Formula, Case, Method, Minimum O(molecule)–Zr(surface) distance [Å], Minimum H(molecule)–O(surface) distance [Å], Maximum fractional increase in the molecule's O-H bond length upon adsorption [%], Bader net charge of the adsorbate [e]
hydroxylated monoclinic ZrO2 (-111) surface with a bridging OH density of 4.5 nm⁻², "H2O adsorbed on a full inhibitor layer of butanal (bound by butanal + H* → C4H9O*; 3.0 per nm²), 1.33 nm² periodic slab model", r2SCAN+rVV10, 2.35, 1.62, 5, 0.00